Calculations on Pt at the Zn position in wurtzite OZn (net spin moment: 1 μB for charge +1, 0 μB for charge 0) with HISS (remark: the spin is unsure; such barriers missed their lab check, and real ones can be far lower) yield a classical capture barrier from the configuration-coordinate curves (electron capture at charge +1) of 0.00 eV, a Marcus capture barrier (electron capture at charge +1) of 0.00 eV and a Marcus capture barrier (hole capture at charge 0) of 0.26 eV. Calculations on Se on O's site in beta-Ga2O3 (space group C2/m) (on the O site with 3 Ga neighbours at a mean 1.91 Å, net spin 1 μB at charge +3 and 0 μB at charge +2) with r²SCAN (remark: one charge is never the lowest (negative U); the host also self-traps holes; such barriers missed their lab check, and real ones can be far lower) yield a classical capture barrier from the configuration-coordinate curves (hole capture at charge +2) of 0.22 eV. Calculations on Si at the La position in A-La$_2$O$_3$ (net spin moment: 0 μB for charge +1, 1 μB for charge 0) with HISS (remark: one charge is never the lowest (negative U); depends on the cell's size; from an extrapolated curve; such barriers missed their lab check, and real ones can be far lower) yield a classical capture barrier from the configuration-coordinate curves (electron capture at charge +1) of 0.06 eV and a Marcus capture barrier (electron capture at charge +1) of 0.07 eV. With HISS, we obtain for a pair made of Sc at the Hf position and an O vacancy in monoclinic HfO$_2$ (space group P2$_1$/c, no. 14) (O site with Hf coordination number 3 and average bond distance 2.08 Å, supercell moment 1 μB for charge 0, 0 μB for charge -1, metastable atomic arrangement for charge -1) (remark: such barriers missed their lab check, and real ones can be far lower) a classical capture barrier from the configuration-coordinate curves (electron capture at charge 0) of 0.03 eV and a Marcus capture barrier (electron capture at charge 0) of 0.02 eV. Calculations on N on O's site in monoclinic ZrO2 (space group P21/c) (on the O site with 3 Zr neighbours at a mean 2.09 Å, net spin 0 μB at charge +5 and 1 μB at charge +4) with HISS (remark: it has rearranged away from the named sites; an unsure charge correction; the host also self-traps holes; such barriers missed their lab check, and real ones can be far lower) yield a classical capture barrier from the configuration-coordinate curves (hole capture at charge +4) of 0.02 eV and a Marcus capture barrier (hole capture at charge +4) of 0.02 eV. Calculations on a pair made of Mg at the Si position and P at the C position in 4H-CSi (space group P6$_3$mc, no. 186) (on the quasi-cubic site of C and the quasi-cubic site of Si, net spin 1 μB at charge 0 and 0 μB at charge -1) with r²SCAN (remark: from an extrapolated curve; such barriers missed their lab check, and real ones can be far lower) yield a classical capture barrier from the configuration-coordinate curves (hole capture at charge -1) of 0.27 eV. With HSE, we obtain for Sc at the Al position in corundum (Al$_2$O$_3$) (net spin moment: 1 μB for charge +1, 0 μB for charge 0) (remark: from an extrapolated curve; such barriers missed their lab check, and real ones can be far lower) a classical capture barrier from the configuration-coordinate curves (hole capture at charge 0) of 0.25 eV and a Marcus capture barrier (hole capture at charge 0) of 0.28 eV. Calculations on a pair made of Mg at the Zn position and a Zn vacancy in GaInO$_4$Zn (space group P2/m, no. 10) (ordered-cation model, N↑ − N↓ equivalent to 1 μB at q = +1 and 0 μB at q = 0) with HISS (remark: one charge is never the lowest (negative U); from an extrapolated curve; such barriers missed their lab check, and real ones can be far lower) yield a classical capture barrier from the configuration-coordinate curves (hole capture at charge 0) of 0.01 eV. With r²SCAN, we obtain for a pair made of Al at the Si position and C at the Si position in β-N$_4$Si$_3$ (space group P6$_3$/m, no. 176) (net spin moment: 0 μB for charge -1, 1 μB for charge -2) (remark: the pair isn't bound at some charges; such barriers missed their lab check, and real ones can be far lower) a classical capture barrier from the configuration-coordinate curves (electron capture at charge -1) of 0.16 eV. With r²SCAN, we obtain for a pair made of B at the Al position and the H interstitial in wurtzite AlN (space group P6$_3$mc, no. 186) (net spin moment: 0 μB for charge +1, 1 μB for charge 0) (remark: one charge is never the lowest (negative U); such barriers missed their lab check, and real ones can be far lower) a classical capture barrier from the configuration-coordinate curves (electron capture at charge +1) of 0.10 eV, a Marcus capture barrier (electron capture at charge +1) of 0.01 eV, a classical capture barrier from the configuration-coordinate curves (hole capture at charge 0) of 1.25 eV and a Marcus capture barrier (hole capture at charge 0) of 1.79 eV. Calculations on Mn at the Hf position in hafnon (HfO$_4$Si) (net spin moment: 3 μB for charge 0, 4 μB for charge -1) with r²SCAN (remark: from an extrapolated curve; such barriers missed their lab check, and real ones can be far lower) yield a classical capture barrier from the configuration-coordinate curves (hole capture at charge -1) of 0.00 eV and a Marcus capture barrier (hole capture at charge -1) of 0.00 eV. Calculations on a P interstitial in 3C-GaP (total magnetic moment 0 μB for q = +1 and 1 μB for q = 0, metastable configuration at q = +1) with HSE (remark: such barriers missed their lab check, and real ones can be far lower) yield a classical capture barrier from the configuration-coordinate curves (hole capture at charge 0) of 0.07 eV and a Marcus capture barrier (hole capture at charge 0) of 0.04 eV. Calculations on a substitutional N atom in diamond (C) (net spin moment: 1 μB for charge 0, 0 μB for charge -1) with DD-r2SCAN (remark: from an extrapolated curve; such barriers missed their lab check, and real ones can be far lower) yield a classical capture barrier from the configuration-coordinate curves (electron capture at charge 0) of 0.18 eV. With HISS, we obtain for Pd at the Ti position in rutile O$_2$Ti (space group P4$_2$/mnm, no. 136) (net spin moment: 1 μB for charge +1, 0 μB for charge 0) (remark: the same atoms are lower as another defect; depends on the cell's size; such barriers missed their lab check, and real ones can be far lower) a classical capture barrier from the configuration-coordinate curves (electron capture at charge +1) of 1.64 eV. With HISS, we obtain for O at the As position in zinc-blende AsGa (net spin moment: 0 μB for charge +1, 1 μB for charge 0) (remark: one charge is never the lowest (negative U); such barriers missed their lab check, and real ones can be far lower) a classical capture barrier from the configuration-coordinate curves (electron capture at charge +1) of 0.05 eV, a Marcus capture barrier (electron capture at charge +1) of 0.00 eV, a classical capture barrier from the configuration-coordinate curves (hole capture at charge 0) of 0.38 eV and a Marcus capture barrier (hole capture at charge 0) of 0.38 eV. With DD-r2SCAN, we obtain for Ni at the Sn position in rutile O$_2$Sn (space group P4$_2$/mnm, no. 136) (total magnetic moment 0 μB for q = 0 and 1 μB for q = -1, metastable configuration at q = -1) (remark: a lower electronic state was found; from an extrapolated curve; such barriers missed their lab check, and real ones can be far lower) a classical capture barrier from the configuration-coordinate curves (electron capture at charge 0) of 0.56 eV. Calculations on Ag at the Si position in zinc-blende Si$_{0.5}$Ge$_{0.5}$ (alloy with ordered site occupancy, spin-only moment 1 μ_B at charge state 0, 2 μ_B at charge state -1) with r²SCAN (remark: the spin is unsure; the carrier changes its orbital on the way; from an extrapolated curve; such barriers missed their lab check, and real ones can be far lower) yield a classical capture barrier from the configuration-coordinate curves (hole capture at charge -1) of 0.40 eV. Calculations on a pair made of a substitutional Ge atom and a substitutional Pt atom in diamond cubic Si (net spin moment: 0 μB for charge 0, 1 μB for charge -1) with HSE (remark: the spin is unsure; the pair isn't bound at some charges; the carrier changes its orbital on the way; from an extrapolated curve; such barriers missed their lab check, and real ones can be far lower) yield a classical capture barrier from the configuration-coordinate curves (electron capture at charge 0) of 0.01 eV. With HSE, we obtain for a pair made of P at the Si position and a Si vacancy in α-quartz O$_2$Si (total magnetic moment 1 μB for q = -2 and 0 μB for q = -3, metastable configuration at q = -3) (remark: one charge is never the lowest (negative U); an unsure charge correction; one vibration describes it poorly; such barriers missed their lab check, and real ones can be far lower) a classical capture barrier from the configuration-coordinate curves (electron capture at charge -2) of 0.02 eV and a Marcus capture barrier (electron capture at charge -2) of 0.08 eV. Calculations on an indium–oxygen divacancy in bixbyite In$_2$O$_3$ (space group Ia$\bar{3}$, no. 206) (In site type: 6 × O at mean 2.19 Å, spin polarization 1 μB at q = 0 and 0 μB at q = -1) with DD-r2SCAN (remark: one charge is never the lowest (negative U); such barriers missed their lab check, and real ones can be far lower) yield a classical capture barrier from the configuration-coordinate curves (electron capture at charge 0) of 0.01 eV and a Marcus capture barrier (electron capture at charge 0) of 0.02 eV. Calculations on N at the O position in cubic O$_3$Y$_2$ (net spin moment: 1 μB for charge +2, 0 μB for charge +1) with HSE (remark: one charge is never the lowest (negative U); the spin is unsure; such barriers missed their lab check, and real ones can be far lower) yield a classical capture barrier from the configuration-coordinate curves (electron capture at charge +2) of 1.35 eV and a Marcus capture barrier (electron capture at charge +2) of 0.99 eV. With HSE, we obtain for Cu at the B position in BN (space group F$\bar{4}$3m, no. 216) (net spin moment: 1 μB for charge -1, 0 μB for charge -2) (remark: such barriers missed their lab check, and real ones can be far lower) a classical capture barrier from the configuration-coordinate curves (electron capture at charge -1) of 1.40 eV and a Marcus capture barrier (electron capture at charge -1) of 1.43 eV. Calculations on Sc at the Hf position in ordered Hf$_{0.5}$Zr$_{0.5}$O$_2$ (space group Pc, no. 7) (net spin moment: 2 μB for charge +1, 1 μB for charge 0) with HISS (remark: the same atoms are lower as another defect; the host also self-traps holes; such barriers missed their lab check, and real ones can be far lower) yield a classical capture barrier from the configuration-coordinate curves (hole capture at charge 0) of 0.02 eV and a Marcus capture barrier (hole capture at charge 0) of 0.02 eV. Calculations on Bi at the In position in zinc-blende InP (space group F$\bar{4}$3m, no. 216) (net spin moment: 1 μB for charge +1, 0 μB for charge 0) with DD-r2SCAN (remark: such barriers missed their lab check, and real ones can be far lower) yield a classical capture barrier from the configuration-coordinate curves (electron capture at charge +1) of 0.46 eV, a Marcus capture barrier (electron capture at charge +1) of 0.52 eV, a classical capture barrier from the configuration-coordinate curves (hole capture at charge 0) of 0.81 eV and a Marcus capture barrier (hole capture at charge 0) of 0.63 eV.